Computed values

LDA predicts that the (100) surface of TiGeSb in P4/nmm (9.2 Å film) has a density of states within about 0.2 eV of the Fermi energy of 0.711 states/eV per atom.
LDA gives a monoclinic Al2AsSb(010) slab in Cm, no. 8 (13.2 Å film) a density of states within about 0.2 eV of the Fermi energy of 0.427 states/eV per atom.